Within optB88-vdW//rev-vdW-DF2, the reaction SiH2I2* → SiH2I* + I* on Si-terminated Mo3Si(110) precovered with 17.0 O per nm² (1.35 nm² cell) (remark: the same calculation in rev-vdW-DF2 missed its lab check on clean surfaces' barriers; the surface itself rearranges; the layer rearranges into a lower form than its reference; it may split as it lands; the layer has a lower arrangement that the search missed; counts from the reactant's rearranged layer; the top may be too high, as its layer is in a higher form than the reactant's; the search may have missed a lower arrangement of the layer; may include a further rebuilding of the surface; only an estimate, as no saddle converged) is found to have an activation barrier relative to the adsorbed reactant of 1.30 eV.
the reaction HCOOH* → HCO* + OH* on Ir(111) precovered with 1.9 (Cp) per nm² (1.61 nm² cell) was studied in RPBE//rev-vdW-DF2 (remark: the layer has a lower arrangement that the search missed; the reactant is unbound in this method, so this means little), where its activation barrier relative to the adsorbed reactant equals 0.45 eV.
Within optB88-vdW//rev-vdW-DF2, N(CH3)3(a) → CH3N(CH2)CH3(a) + H(a) on RuAl(110)-Al/Ru (remark: the same calculation in rev-vdW-DF2 missed its lab check) is found to have an activation barrier relative to the adsorbed reactant of 0.71 eV and a TS energy vs. gas-phase reactant of -0.45 eV.
Within rev-vdW-DF2, the reaction AlH3I* → AlH3* + I* on Al/Cu-terminated η2-CuAl(001) (axes b < c < a) (remark: this method missed its lab check) is found to have an activation barrier relative to the adsorbed reactant of 0.41 eV.
Within RPBE//rev-vdW-DF2, the reaction Ni(acac)2* → Ni(acac)* + acac* on Ni/Si-terminated NiSi(111) precovered with 2.6 H per nm² (1.54 nm² cell, acac: acetylacetonate) (remark: the layer rearranges into a higher form than its reference, and a lower one may exist; the path may rise further; only an estimate, as no saddle converged; DFT didn't follow the whole path; the reactant is unbound in this method, so this means little) is found to have an activation barrier relative to the adsorbed reactant of 0.82 eV.
the reaction Ni(dmap)2* → Ni(dmap)* + dmap* on Al/Ni-terminated NiAl(110) precovered with 21.9 Ni per nm² (1.64 nm² cell, dmap: 1-dimethylamino-2-propoxide) was studied in rev-vdW-DF2 (remark: this method missed its lab check on clean surfaces' barriers; the program warned about an electronic state; DFT didn't follow the whole path), where its activation barrier relative to the adsorbed reactant equals 0.32 eV and its TS energy vs. gas-phase reactant equals -2.45 eV.
the reaction SiHF* → SiH* + F* on Pt(111) was studied in RPBE//rev-vdW-DF2 (remark: the saddle has no imaginary mode on a rigid slab), where its activation barrier relative to the adsorbed reactant equals 1.92 eV.
the reaction Mo((CH3)3CN)2(N(CH3)2)2* → Mo((CH3)3CN)2(N(CH3)2)* + N(CH3)2* on Si-terminated tetragonal MoSi2(112) precovered with 4.8 Cl per nm² (in-plane cell area 1.65 nm²) was studied in r²SCAN+rVV10//rev-vdW-DF2 (remark: the same calculation in rev-vdW-DF2 missed its lab check on clean surfaces' barriers; the surface itself rearranges; the layer rearranges into a higher form than its reference, and a lower one may exist), where its activation barrier relative to the adsorbed reactant equals 1.30 eV.